compound & space group & case & theory & remark & bulk modulus [GPa] & lab value \\
\hline
Nb₂MoRu & Fm3̄m, no. 225 & - & PET-OMat-S (machine-learned potential) & - & 225 & - \\
Nb₃HfSi₂Sn₂ & P6̄m2, no. 187 & - & PET-OMat-S (machine-learned potential) & - & 127 & - \\
Hf₃NbO₈ & Cmmm, no. 65 & - & SevenNet-0 (machine-learned potential) & - & 229 & - \\
InTaNi₂ & P4/mmm, no. 123 & - & PET-OMat-S (machine-learned potential) & - & 142 & - \\
Zr₃VIn₂C₂ & P3m1, no. 156 & - & SevenNet-l3i5 (machine-learned potential) & - & 112 & - \\
Ba2ScS4 & I4/mmm & - & SevenNet-l3i5 (machine-learned potential) & - & 48 & - \\
ordered Cd₀.₂Mg₀.₈S₀.₄Se₀.₆ & I4̄m2, no. 119 & - & PBEsol+D3(BJ) & - & 54 & - \\
MgGeTe₂ & P4/mmm, no. 123 & - & GGA-PBEsol & - & 54 & - \\
TiV₂Mo & Fm3̄m, no. 225 & - & GGA-PBEsol & - & 191 & - \\
Sc₄CPb₂ & I4/mmm, no. 139 & - & GGA-PBEsol & - & 80 & - \\
PbSe & P63mc & - & r2SCAN+rVV10 & - & 24 & PbSe (clausthalite, Fm-3m): bulk modulus 54 GPa \\
LaOH & R3̄m, no. 166 & - & r2SCAN meta-GGA & - & 90 & - \\
Pb₃SSe₂ & C2/m, no. 12 & C2/m atomic arrangement & PET-OMAD-S (machine-learned potential) & - & 49 & - \\
Ba₂SnOS₃ & Immm, no. 71 & - & AM05 & - & 62 & - \\
Au₅In & R32, no. 155 & - & HSE06 hybrid DFT & - & 134 & - \\
Fe₄Co₃Pd & I4/mmm, no. 139 & - & MACE-MPA-0 (machine-learned potential) & doubtful: it relaxed to a cell whose proportions differ from the given one's by over 8% & 195 & - \\
TaZnAl₂ & I4/mmm, no. 139 & - & BLYP & - & 115 & - \\
Pd₂AuIn₄ & C2/m, no. 12 & - & r2SCAN meta-GGA & - & 89 & - \\
Ti₅WRu₄ & P4/mmm, no. 123 & - & GGA-PBEsol & - & 228 & - \\
TaIrCo₄ & F4̄3m, no. 216 & - & GGA-PBEsol & - & 253 & - \\
Au₂Ag₃ & R3̄m, no. 166 & - & SevenNet-l3i5 (machine-learned potential) & - & 114 & - \\
Hf₆AlGaN & P3m1, no. 156 & lattice parameters set to Hf₆InGaN values & r2SCAN meta-GGA & - & 119 & - \\
MgYAu₂ & Amm2, no. 38 & - & PET-OMAD-S (machine-learned potential) & - & 79 & - \\
MgGa₂Se₂S₂ & C2, no. 5 & - & GGA-PBEsol & - & 42 & - \\
MnFePdNi & P2/m, no. 10 & - & r2SCAN meta-GGA & not the ground state & 154 & - \\
Ti₄GaSiC₂ & P6̄m2, no. 187 & - & PET-OMat-S (machine-learned potential) & - & 144 & - \\
BaCuSO & Pmmm, no. 47 & - & AM05 & - & 70 & - \\
NbVPt₂ & P4/mmm, no. 123 & - & PET-OMat-S (machine-learned potential) & - & 226 & - \\
NaGaGeSe4 & I-4 & on the lattice of AgGaGeSe4 & MACE-MPA-0 (machine-learned potential) & - & 34 & - \\
VMnFeIn & F4̄3m, no. 216 & - & MACE-MPA-0 (machine-learned potential) & - & 122 & - \\
Ga₃Al₃As₄Sb₂ & P3m1, no. 156 & - & PET-OMAD-S (machine-learned potential) & - & 58 & - \\
Ni₂AgAuSe₈ & C2/m, no. 12 & - & PET-OMat-S (machine-learned potential) & - & 30 & - \\